{"compound": "V₃N₂", "space_group": "R3̄c", "system": "Nᵢ⁰ center, 40-atom cell", "method": "AM05", "average DOS within approximately ±0.4 eV of the Fermi level [states/eV per atom]": 0.728}
{"compound": "Nb₃ZnMgIn", "space_group": "I4/mmm", "method": "DFT-PBEsol", "average DOS within approximately ±0.4 eV of the Fermi level [states/eV per atom]": 0.506, "excess enthalpy over a mechanical mixture of P4/mmm Nb₃ZnIn₂ and P4/mmm Nb₃ZnMg₂ [meV per atom]": -76.73}